Q: What does HSE06 give for Hf on La's site in cubic La2O3 (space group Ia-3) (on the 8a site with 6 O neighbours at a mean 2.45 Å)?
A: The shortest Hf–O separation, defect charge +1 is 2.16 angstrom, the displacement of Hf from the lattice site in charge state +1 is 0.00 angstrom, the shortest Hf–O separation, defect charge 0 is 2.11 angstrom and the displacement of Hf from the lattice site in charge state 0 is 0.01 angstrom.

Q: What does r2SCAN on r2SCAN+rVV10 geometries give for a surface O atom (bonded to 2 Hf, and to Mo of the adsorbate; 0.5 Å above the adsorbate-free surface's top heavy atom) beside reacted MoF6 (split into F4Mo (on Hf and O) and 2 × F (on Hf)) on bare, unpassivated (001) surface of the monoclinic polymorph of HfO2 (adsorbed at an areal density of 0.95/nm²) (remark: the surface is metastable, as it has a lower form; other products may be lower; less sure, as electrons probably drifted into a level that the hole pulls down)?
A: The Bader charge of O with the core hole (hole charge included) is -0.66 e.